First-principles data

r2SCAN+rVV10 predicts that one Y atom on a free-standing 1H-MoSe₂ monolayer with a top-bottom Se vacancy pair at the closest possible separation (where it lands) has an Y Bader charge of 1.53 e, an atomic moment of yttrium by Hirshfeld analysis of 0.25 μ_B, a total magnetisation of 1 μ_B, a minimum Y–Mo distance of 2.88 Å and a minimum Y–Se distance of 3.07 Å.

r2SCAN meta-GGA predicts that a native oxygen interstitial in cubic Y₂O₃ (Ia3̄) (charge 0, atom: Y with 7 O at 2.21 to 2.36 Å, 2.2 Å from the defect) has a ground-state q_Bader(Y) of 2.19 e and an Y Bader charge variation ΔQ with respect to the perfect lattice of -0.01 e.

r2SCAN+rVV10 gives Y adatom on free-standing 1H-MoS₂ monolayer with a θ = 21.8° 5-7 tilt GB featuring S-S bonds (where it lands) an Y Bader charge of 1.87 e, an atomic moment of yttrium by Hirshfeld analysis of 0.00 μ_B, a total magnetisation of 1 μ_B, a minimum Y–S distance of 2.51 Å and a minimum Y–Mo distance of 3.24 Å.

r2SCAN (VASP) gives Y on Al's site at the intrinsic stacking fault on (111) in AlSb (F4̄3m) (charge 0) a Bader charge of Y at the site nearest the fault plane of 1.7 e, a minimum Y–Sb separation for the site nearest the fault plane of 2.946 Å, a distance of the Y atom from its nominal position when occupying the site nearest the fault plane of 0.11 Å, a Bader charge of Y far from the fault of 1.7 e, a shortest Y–Sb bond length far from the fault of 2.941 Å and an off-site shift Δr(Y) at a site remote from the fault of 0.02 Å.